DFT results

Compound & Functional & Remark & Step-down rate per path via exchange with a step-edge atom at 25 °C [s⁻¹] & Step-down rate per path via exchange with a step-edge atom at 100 °C [s⁻¹] & Step-down rate per path via exchange with a step-edge atom at 250 °C [s⁻¹] & Step-down rate per path via exchange with a step-edge atom at 400 °C [s⁻¹] \\
\hline
lone aluminum adatom at a B step on Al(111) whose edge has copper in every second site & transition-state theory on r2SCAN+rVV10 & this method missed its lab check on barriers; the added element's arrangement is assumed & 1.5e+08 & 1.1e+09 & 1.1e+10 & 3.9e+10 \\